Computed values

PBE gives AlSi₂NbO₈ (space group I4̄m2) a m_h* (harmonic average over directions) of 1.932 m0.

PBEsol predicts that ordered Ba₀.₅Sr₀.₅Hf₀.₅Ti₀.₅O₃ (space group Pmmm) (+2% biaxial strain in the (100) plane, other dimensions held) (remark: doubtful) has a m_h* (harmonic average over directions) of 1.316 m0.

PBE predicts that ordered Zr₀.₂₅Ti₀.₇₅O₂ (space group P2/m) has a m_h* (harmonic average over directions) of 2.360 m0.

PBE predicts that InGaAlN₃ (space group P3m1) has a m_h* (harmonic average over directions) of 0.523 m0.

PBEsol gives Y2GeSiO7 (space group Cm) (+2% biaxial strain in the (001) plane, other dimensions held) (remark: doubtful) a m_h* (harmonic average over directions) of 2.696 m0.

PBE+D3(BJ) predicts that LiAlO2 (space group R3m) (at 4.5 GPa) (remark: doubtful) has a m_h* (harmonic average over directions) of 1.082 m0.

r²SCAN+rVV10 gives Cs₂PtI₆ (cesium hexaiodoplatinate) (space group Fm3̄m) (remark: doubtful) a m_h* (harmonic average over directions) of 0.800 m0.

PBEsol predicts that Sn₂LaTaO₆ (space group Pmm2) has a m_h* (harmonic average over directions) of 0.666 m0.